{"formula": "Ga4SeS5", "sg": "P1", "xc": "PBE+D4", "directional harmonic mean hole mass ⟨1/m_h*⟩⁻¹ [m_e]": 0.532}
{"formula": "1T-PtSe2", "sg": "P-3m1", "case": "sheet, 5 layers", "xc": "PBEsol", "work function Φ [eV]": 4.76}
{"formula": "Cd5S3Se2(11-20)", "sg": "R3m", "case": "slab thickness = 8.4 Å", "xc": "SCAN", "remark": "doubtful: it includes the strain energy of another functional's geometry", "surface energy [J m⁻²]": 0.40}
{"formula": "Sb2Se2Te", "case": "sheet, under -1.5% of biaxial strain in its plane", "xc": "WC", "remark": "doubtful", "VBM depth below vacuum [eV]": 5.56}
{"formula": "TaNbC2", "sg": "R-3m", "xc": "PBE", "DOS within ~0.2 eV of E_F [states/eV per atom]": 0.331, "average Fermi velocity [10⁵ m/s]": 7.701}
{"formula": "MoO3-II", "sg": "P21/m", "case": "freestanding sheet, 1L", "xc": "vdW-DF-cx", "energy of cleavage [J m⁻²]": 0.36}
{"formula": "Sn3SiGe4", "sg": "P-43m", "case": "neutral Cu_i center, cell size N_atoms = 32", "xc": "LDA", "DOS within ~0.4 eV of E_F [states/eV per atom]": 0.155}
{"formula": "Cu4OS", "sg": "P-43m", "xc": "MACE-MPA-0 (machine-learned potential)", "lowest optical phonon frequency at Γ (imaginary shown as negative) [1/cm]": -36.85}
{"formula": "Hf6Al2CN", "sg": "C2/m", "case": "neutral V_Hf center (next to 1 C and 1 N), 30-atom supercell, referenced to the pure elements", "xc": "PBE", "remark": "doubtful: it includes the strain energy of another functional's geometry", "defect formation enthalpy ΔH_f [eV]": 4.04}
{"formula": "ZnI2", "case": "S_I center in a sheet, 1 in every 24 substituted", "xc": "LDA", "EA [eV]": 5.78}
{"formula": "In2Al3P5", "sg": "Cm", "case": "neutral V_Al center (site 1 of 2), 30-atom supercell, referenced to the pure elements", "xc": "PBEsol", "defect formation enthalpy ΔH_f [eV]": 5.02}
{"formula": "Fe2PtNi9", "sg": "P4/mmm", "xc": "PET-OMat-S (machine-learned potential)", "C44 [GPa]": 124.4, "ν_VRH": 0.290}
{"formula": "NaLiTaNbO6", "sg": "C2", "xc": "r²SCAN", "remark": "doubtful: it includes the strain energy of another functional's geometry", "formation energy per atom [eV/atom]": -2.83}
{"formula": "YAl2N3", "sg": "P21/m", "case": "(100) surface, 11.1 Å film", "xc": "PBE", "EA [eV]": 2.76}
{"formula": "In3GaN4(010)", "sg": "Cm", "case": "slab thickness = 3.4 Å", "xc": "PBEsol", "avg. NN distance r_NN [angstrom]": 1.945, "vertical distance between the film's topmost and bottommost nuclei [angstrom]": 2.773, "shortest nearest-neighbor distance [angstrom]": 1.830}
{"formula": "NbMo2CN2", "sg": "P3m1", "xc": "PET-OMAD-S (machine-learned potential)", "formation energy per atom [eV/atom]": -0.64}